Crystal & Space group & Functional & Peak figure of merit with electrons at 600 K for the lattice scaled from 300 K \\
\hline
BeGeAs2 & I-42d & derived from AMSET without the carriers' screening of phonons (r2SCAN's bands fitted to HSE06's, with spin-orbit coupling), and from the phonons' Boltzmann equation (r2SCAN) & 0.090 \\